Calculated properties

| Formula | Case | Functional | Remark | Result |
|---|---|---|---|---|
| otherwise adsorbate-free Si0.5Ge0.5(001)-2×1 | reaction Cl* + H* → HCl(g) (recombinative desorption) at the two atoms of one dimer (Si-Cl and Si-H), surface supercell of 2.46 nm² | r2SCAN+rVV10 | one random arrangement of the alloy | ZPE correction to the reaction energy, with separated products as the final state -0.08 eV |
| Si(100)-(2×1), with one Cl on each dimer atom | etch step (*Si)2(*SiCl)SiCl + Cl(g) → (*Si)(*SiCl)SiCl2 + *Si• (Cl• breaking the Si-Si back bond; biaxially strained by -2%), 1.14 nm² cell | r2SCAN+rVV10 | its electronic state is in doubt; without the halogen atom's spin-orbit coupling | ΔZPE of reaction (separated reactants → product) 0.02 eV |
| Ge(111) with a monolayer of H (one on each outermost Ge atom) | etch step H(g) → H (on the site's neighbour Ge), with the surface's Ge-Ge parted (the first reaction of H• near the Ge-Ge back bond of (*Ge)3GeH), in-plane cell area of 1.25 nm² | r2SCAN+rVV10 | - | ΔZPE of reaction, from isolated reactants to product 0.19 eV |
| β-Si3N4(0001) facet functionalized with F at 6.0/nm² and NH at 6.0/nm² | etch step (*N)2SiF2 + Cl(g) → (*N)SiClF2 + *N• (Cl• breaking the Si-N back bond, from the Si side; once the site has reacted with 1 HF; the site also has a dative bond to *NH2), cell area 1.50 nm² | r2SCAN+rVV10 | other bonds change too; without the halogen atom's spin-orbit coupling | ΔZPE of reaction (separated reactants → product) -0.04 eV |